Calculated properties

the reaction TiI4(g) + 10 SiH2I2(g) → TiSi2(s) + 8 SiHI3(g) + 6 H2(g) by rev-vdW-DF2 (remark: this method missed its lab check, putting depositions too far uphill) → ΔE$_{el}$ for the reaction -0.37 eV, free energy change of the reaction at 200 °C, 1 bar of each gas -1.55 eV, free energy change of the reaction at 300 °C, 1 bar of each gas -1.76 eV, free energy change of the reaction at 400 °C, 1 bar of each gas -1.99 eV